r²SCAN gives GaGeO3 (space group C2/c) a net magnetic moment of 0.00 μB/atom.
r²SCAN predicts that As4PbSiZn2 (space group I-4) has a net magnetic moment of 0.00 μB/atom.